1. zinc blende gallium arsenide (F-43m, no. 216), defect pair of Mg replacing Ga and an As-on-Ga antisite defect (Mg_Ga–As_Ga), charge +1, atom: As with 4 As at 2.44 to 2.49 Å, part of the defect: HSE06 ΔSCF on r²SCAN geometries (remark: such values missed their lab check; one k-point can split like atoms by about 0.3 eV) As 3d core-level binding energy shift from the defect-free crystal 2.25 eV